Calculations on a H–Ti defect pair (H_{i}–Ti_{Si}) in 4H-SiC (Si k-site, spin moment 1 μB at q = 0, 0 μB at q = -1, not the ground-state structure at q = 0 but a metastable one) with r²SCAN (remark: one charge is never the lowest (negative U); this method missed its lab check) yield a (0/-1) level relative to the valence band maximum of 0.45 eV and a (0/-1) level's depth below the conduction band minimum of 2.16 eV.
Calculations on an O atom (bonded to 3 In; to 3 In and 1 Zn without the defect; 3.22 Å from the defect) at an O vacancy with one H 2.6 Å away (charge -1; as H on metal; the missing O was bonded to 3 In; the metals nearest to the vacant site are In at 1.9 Å, In at 2.2 Å, In at 2.3 Å, In at 2.9 Å and Zn at 3.2 Å) in In-Ga-Zn oxide (amorphous, 10:1:1 metal atomic ratio) with LAK on r2SCAN geometries (remark: such values missed their lab check; a learned potential made the glass; it may ionize in a larger cell; metals trap two of the electrons, and in HSE06 such forms are almost never as stable as charge +1) yield a ¹⁷O C_Q of 2.45 MHz.
Calculations on the gas-phase dissociative electron attachment e⁻ + YCp2H → YCpH + Cp⁻ with r2SCAN-D4//ωB97X-D3(BJ) (remark: not checked against measurements) yield a 0 K thermochemical threshold energy of 2.74 eV.
With GGA-PBEsol, we obtain for a random distribution of Ta on the Cu sublattice of Cu (space group Fm-3m, cubic) (N_defects/N_sites = 5.8/100) a calculated density of 9.96 g/cm^3 and a volumetric strain with respect to the ideal crystal with an equal number of sites (error bar of at least 0.5 percentage points) of 4.0 %.